Calculated properties

We ran r2SCAN+rVV10//rev-vdW-DF2 on the reaction CH3CH2I* → CH3CHI* + H* on Rh(111) precovered with 3.0 CH2CHCH2 per nm² (1.01 nm² cell) (remark: the same calculation in rev-vdW-DF2 missed its lab check on clean surfaces' barriers; the barrier may be too high, as the path starts above the reactants' lowest state; any barrier to entering the layer is left out; the slab's lower magnetic state isn't used) and found that its energy of the transition state relative to the gas-phase reactant is -0.26 eV.
We ran optB88-vdW//rev-vdW-DF2 on the elementary step HI_ad → H_ad + I_ad on the Ru(0001) surface in the presence of 6.9 coadsorbed CH3 per nm² (supercell area of 1.02 nm²) (remark: the same calculation in rev-vdW-DF2 missed its lab check on clean surfaces' barriers; the saddle has no imaginary mode on a rigid slab; any barrier to entering the layer is left out; the saddle is mainly another motion than the bond's breaking) and found that its energy of the transition state relative to the gas-phase reactant is -0.12 eV.
When the dissociation of adsorbed CH3OH into adsorbed CH3O and H on Ir(111) with 1.9 preadsorbed Cp ligands per nm² (supercell area of 1.61 nm²) is calculated with optB88-vdW//rev-vdW-DF2 (remark: the same calculation in rev-vdW-DF2 missed its lab check on clean surfaces' barriers; the layer has a lower arrangement that the search missed; any barrier to entering the layer is left out), the energy of the transition state relative to the gas-phase reactant is 0.05 eV.
When the reaction MoH2Cp2* → MoH2(cyclo[CCHCHCHCH])(Cp)* + H* on Mo(321) precovered with 10.8 H per nm² (1.67 nm² cell) is calculated with RPBE//rev-vdW-DF2, the energy of the transition state relative to the gas-phase reactant is 0.20 eV and the energy of the transition state less that on the clean surface, both relative to the gas is 1.59 eV.
When the reaction Si2Cl6* → 2 SiCl3* on Si-terminated C54-TiSi2(111) precovered with 3.3 (Cp) per nm² (supercell area of 1.82 nm²) is calculated with RPBE//rev-vdW-DF2 (remark: only an estimate, as no saddle converged), the energy of the transition state relative to the gas-phase reactant is 2.90 eV.